Simulation summary

Zr3WC4 (space group R-3m, rhombohedral); PBEsol; near-Fermi-level density of states (DOS, window half-width ≈ 0.4 eV) 0.254 states/eV per atom
VSCl (space group C2/m, monoclinic), 2D slab, 2 layers; rVV10; cleavage energy 0.38 J m⁻²
Sc5NiAg4 (space group P4/mmm, tetragonal), (110)-oriented surface, 9.3 Å film; PET-OMat-S (machine-learned potential); surface energy per unit area 1.01 J m⁻²
Cr3Si-type V3Au, Pt(Au), 1 in 8; TASK; near-EF spin polarization 15.95 %; largest local magnetic moment (spin contribution) 1.124 μB
CaZnIn4 (space group Cmcm, orthorhombic); r²SCAN; atomic volume 24.5 A^3/atom
Nb2MnPd (space group P4/mmm, tetragonal), Pt(Pd), 1 in 8; optB88-vdW; near-Fermi-level density of states (DOS, window half-width ≈ 0.4 eV) 0.823 states/eV per atom
KBaBi (space group P63/mmc, hexagonal); GW (G₀W₀@r2SCAN); theoretical band-gap energy 0.46 eV
MgPbSSe (space group P-6m2, hexagonal), (11-20)-oriented surface, 8.0 Å film; SCAN+rVV10; electron affinity 3.52 eV
RhMn3Se8 (space group P-3m1, trigonal); rVV10; E_form -0.42 eV per atom
CdZnO2 (space group Pna21, orthorhombic); PBEsol (remark: doubtful: the gap is so narrow that the bands may be crossed or inverted); theoretical band-gap energy 0.03 eV
W2MoGe2Si4 (space group I4mm, tetragonal); BEEF-vdW; near-Fermi-level density of states (DOS, window half-width ≈ 0.4 eV) 0.170 states/eV per atom
In4GaAs4Sb (space group I-4m2, tetragonal); MACE-MPA-0 (machine-learned potential); lowest zone-center optical phonon frequency (negative if imaginary) 39.73 1/cm